Computed values

BaAl2Si2 [Cmcm, no. 63] | DFT-r2SCAN | Bader partial charge averaged over Ba sites: 1.27 e | Bader partial charge averaged over Al sites: 1.08 e | Bader partial charge averaged over Si sites: -1.71 e
Mo2RuPd [I4/mmm, no. 139] | DFT-r2SCAN | density of electronic states at ε_F: 0.51 per eV per atom